compound	symmetry	functional	formation energy [eV per atom]
Ba1 F4 O1 Ti1	#57	r2SCAN	-3.9
AgBiOS	P4/nmm	r2SCAN	-0.7